First-principles data

C18Fe12Y11 (No. 139) / DFT (r2SCAN) (remark: the magnetic order is undecided) / net magnetization: 0.0 Bohr magnetons per atom